r²SCAN with independent particles and HSE06's gap, where absorption reaches 1 per μm gives GaP (on the r2SCAN structure) (remark: by direct transitions alone, 0.58 eV above the indirect gap) a calculated optical gap of 2.84 eV. In the lab, GaP (F-43m) shows a band gap of 2.25 eV (p-type).
r²SCAN+U with independent particles and HSE06's gap, where absorption reaches 1 per μm predicts that K₂Mn(SO₄)₂·2H₂O (space group P1̄, no. 2) (on the r2SCAN+U structure) (remark: by direct transitions alone, 0.83 eV above the indirect gap) has a calculated optical gap of 6.73 eV.
r²SCAN with independent particles and HSE06's gap, where absorption reaches 1 per μm predicts that Ga₂MgS₄ (space group C2/c, no. 15) (on the r2SCAN structure) has a calculated optical gap of 3.45 eV.
r²SCAN+rVV10 with independent particles and HSE06's gap, where absorption reaches 1 per μm gives orthorhombic BaBr₂ (on the r2SCAN+rVV10 structure) a calculated optical gap of 5.90 eV.
G0W0 and the Wannier-Mott model, for the lowest exciton, which may be dark or indirect predicts that P₂Se₆Sn₂ (space group P2₁/c, no. 14) (on the r2SCAN+rVV10 structure) (remark: estimated for the indirect exciton, with the direct one at 2.08 eV, and with the binding by the Wannier–Mott model) has a calculated optical gap of 1.94 eV. Measurements on it find a band gap of 1.73 eV (single crystal).
r²SCAN with independent particles and HSE06's gap, where absorption reaches 1 per μm predicts that In₂Li₂S₆Si (space group Cc, no. 9) (on the r2SCAN structure) has a calculated optical gap of 3.53 eV. In experiments on In2Li2S6Si (Cc), the band gap is 3.61 eV.
r²SCAN+U with independent particles and HSE06's gap, where absorption reaches 1 per μm predicts that monoclinic CuMnO₂ (on the r2SCAN+U structure) (remark: by direct transitions alone, 0.45 eV above the indirect gap) has a calculated optical gap of 2.35 eV.
G0W0 and the Bethe-Salpeter equation, for the lowest exciton, which may be dark or indirect gives Ag₂CrO₄ (space group Pnma, no. 62) (on the r2SCAN structure) (remark: estimated for the indirect exciton, with the direct one at 1.82 eV) a calculated optical gap of 1.75 eV. As measured, it has a band gap of 1.75 eV.